Calculated properties

crystal & space group & theory & remark & heat of formation [eV atom⁻¹] \\
\hline
In$_{3}$AlNP$_{3}$ & Cm & LDA & doubtful: it includes the strain energy of another functional's geometry & -0.2 \\
HgZn$_{3}$S$_{2}$Se$_{2}$ & Pm & MACE-MPA-0 (machine-learned potential) & - & -0.6 \\
YGaSi$_{2}$O$_{7}$ & C2 & r2SCAN & - & -3.1 \\
La3FeNiAu2 & Cm & HSE06 & not the ground state; doubtful & -0.5 \\